clean NiSi(010) (Pnma setting, b the shortest axis), C atom (bonded to O and Mo; one of 4 alike) of intact adsorbed Mo(CO)6, 0.89 nm⁻² coverage by PBEsol ΔSCF on r²SCAN+rVV10 geometries (remark: its lab check passed, but had no case like this; the thin slab distorts; the surface is metastable, as it has a lower form; at best metastable, as a reacted form is lower; a bond of the surface opens) → C 1s BE (vs. E<sub>F</sub>, one-point calibration to experiment) 286.18 eV
dehydrated amorphous SiO<sub>2</sub> with strained, exposed Si sites and 1.4 free OH/nm², C atom (bonded to H, N and C; one of 2 alike) of intact adsorbed pyridine, 0.69 nm⁻² coverage by PBEsol ΔSCF on r²SCAN+rVV10 geometries (remark: its lab check passed, but had no case like this; one small patch, and a learned potential made the glass; the surface is metastable, as it has a lower form; less sure, as electrons probably drifted into a level that the hole pulls down) → C 1s core-level binding energy (CLBE, from the surface's pre-adsorption vacuum level, aligned to one measured peak) 292.66 eV
bare α-Al2O3(0001), C atom (bonded to 3 H and Si; C-Si 1.85 Å; one of 2 alike) of intact adsorbed SiMe3(OMe), coverage 0.73 per nm² by PBEsol ΔSCF on r²SCAN+rVV10 geometries (remark: its lab check passed, but had no case like this; at best metastable, as a reacted form is lower) → C 1s core-level binding energy (CLBE, from the surface's pre-adsorption vacuum level, aligned to one measured peak) 289.53 eV
O-precovered Ru(0001) (0.25 ML, hcp sites, 2×2), C atom (bonded to O and 2 C) of intact adsorbed hexafluoroacetylacetone (enol), 0.99 nm⁻² coverage by RPBE ΔSCF on r²SCAN+rVV10 geometries (remark: its lab check passed, but had no case like this) → C 1s BE (vs. E<sub>F</sub>, one-point calibration to experiment) 285.65 eV
amorphous HfO<sub>2</sub> bearing 6.7 OH groups per square nanometer, C atom (bonded to 3 H and Al; 0.3 Å below the adsorbate-free surface's top heavy atom) of intact adsorbed AlMe2(OiPr), 0.84 nm⁻² coverage by PBEsol ΔSCF on r²SCAN+rVV10 geometries (remark: its lab check passed, but had no case like this; one small patch, and a learned potential made the glass) → C 1s core-level binding energy (CLBE, from the surface's pre-adsorption vacuum level, aligned to one measured peak) 287.33 eV
bare Mo(110) surface, C atom (in C5H4; bonded to H and 2 C, and to Mo of the surface; one of 2 alike) of the adsorbed product of the step C5H5* → C5H4* + H* (earlier: Cp is adsorbed alone), 0.89 nm⁻² coverage by PBEsol ΔSCF on r²SCAN+rVV10 geometries (remark: its lab check passed, but had no case like this; the product may have lower forms) → C 1s BE (vs. E<sub>F</sub>, one-point calibration to experiment) 284.72 eV
bare CoSi2(111), ending in a Si-Co-Si trilayer, C atom (bonded to 3 H and C; one of 4 alike) of intact adsorbed Si(OEt)4, coverage 0.91 per nm² by PBEsol ΔSCF on r²SCAN+rVV10 geometries (remark: its lab check passed, but had no case like this; the hole is probably overscreened in this small cell) → C 1s BE (vs. E<sub>F</sub>, one-point calibration to experiment) 285.11 eV
bare Ir(111), C atom (in CH3; bonded to 3 H, and to Ir of the surface) of the adsorbed product of the step GaMe3 → GaMe2* + Me*, coverage 0.98 per nm² by r²SCAN ΔSCF on r²SCAN+rVV10 geometries (remark: its lab check passed, but had no case like this; the product may have lower forms) → C 1s BE (vs. E<sub>F</sub>, one-point calibration to experiment) 282.70 eV